DFT results

compound  symmetry  system  experimental value  theory  remark  result
RbICl2  R-3m  on the lattice of CsICl2  -  GGA-PBEsol  -  harmonic average of the effective mass of holes over crystal directions 1.367 mₑ
zinc-blende copper(I) iodide  -  -  hole mass 1.4 m_e (from emission band temperature shift, exciton-electron collision emission)  DFT-LDA  -  harmonic average of the effective mass of holes over crystal directions 0.343 mₑ
cadmium cyanamide  R-3m, No. 166  -  -  DFT-LDA  doubtful  harmonic average of the effective mass of holes over crystal directions 0.770 mₑ
zinc-blende gallium phosphide  -  -  hole mass 0.5 m_e (298 K)  GGA-PBE  -  harmonic average of the effective mass of holes over crystal directions 0.190 mₑ
zinc-blende ZnO  -  under uniaxial strain of +1.2% in the [110] direction  unstrained ZnO (wurtzite, P63mc): hole mass 0.59 m_e  r2SCAN meta-GGA  -  harmonic average of the effective mass of holes over crystal directions 0.492 mₑ; elastic strain energy 0.608 meV atom⁻¹; uniaxial stress σ (positive in tension) 1.375 GPa
LiYTe2  R-3m, No. 166  -  -  r2SCAN+rVV10  -  harmonic average of the effective mass of holes over crystal directions 0.401 mₑ
boron nitride  P-6m2, No. 187  -  -  DFT-LDA  doubtful  harmonic average of the effective mass of holes over crystal directions 0.913 mₑ
rubidium azide  P4/mmm, No. 123  P = 4 GPa  -  r2SCAN meta-GGA  doubtful  harmonic average of the effective mass of holes over crystal directions 1.854 mₑ